First-principles data

1. bare monoclinic ZrO2(-111), reaction Zr* + HfCl4(g) → [1 Hf in Zr's place]* + ZrCl4(g) at a top Zr atom (originally bonded to 6 O), 1.33 nm² cell: ωB97M-V//r2SCAN+rVV10 (remark: not checked against measurements) reaction energy of the conversion 0.03 eV
2. clean monoclinic HfO2(-111) surface, reaction Hf* + 2 BF3(g) → [2 B in Hf's place, with 2 F adsorbed]* + HfF4(g) at a top Hf atom (originally bonded to 6 O), 1.31 nm² slab cell: RPBE//r2SCAN+rVV10 (remark: not checked against measurements) reaction energy of the conversion -1.45 eV
3. clean surface of amorphous Al2O3, reaction Al* + HfCl4(g) → [1 Hf in Al's place, with 1 Cl adsorbed]* + AlCl3(g) at a top Al atom (originally bonded to 3 O), 1.11 nm² slab cell: rev-vdW-DF2//r2SCAN+rVV10 (remark: not checked against measurements; one patch of a glass that a learned potential made) reaction energy of the conversion -0.05 eV
4. bare NiO(100), reaction Ni* + SiF4(g) → [1 Si in Ni's place, with 2 F adsorbed]* + NiF2(g) at a top Ni atom (originally bonded to 5 O), 1.38 nm² cell: ωB97M-V//r2SCAN+rVV10 (remark: not checked against measurements) reaction energy of the conversion 2.92 eV
5. clean MgO(100), reaction Mg* + AlCl3(g) → [1 Al in Mg's place, with 1 Cl adsorbed]* + MgCl2(g) at a top Mg atom (originally bonded to 5 O), 1.41 nm² slab cell: RPBE//r2SCAN+rVV10 (remark: not checked against measurements) reaction energy of the conversion -0.44 eV
6. bare (0001) surface of hexagonal La2O3, reaction La* + SiBr4(g) → [1 Si in La's place, with 1 Br adsorbed]* + LaBr3(g) at a top La atom (originally bonded to 6 O), 1.20 nm² slab cell: RPBE//r2SCAN+rVV10 (remark: not checked against measurements) reaction energy of the conversion -1.66 eV
7. bare bixbyite-type Y2O3(111), reaction Y* + BF3(g) → [1 B in Y's place]* + YF3(g) at a top Y atom (originally bonded to 5 O), 1.94 nm² slab cell: ωB97M-V//r2SCAN+rVV10 (remark: not checked against measurements) reaction energy of the conversion 2.66 eV
8. bare CuO(111), reaction Cu* + NbF5(g) → [1 Nb in Cu's place, with 3 F adsorbed]* + CuF2(g) at a top Cu atom (originally bonded to 3 O), 1.39 nm² cell: rev-vdW-DF2//r2SCAN+rVV10 (remark: not checked against measurements; its electronic state is in doubt; r2SCAN+rVV10 distorts this crystal's cell) reaction energy of the conversion 1.91 eV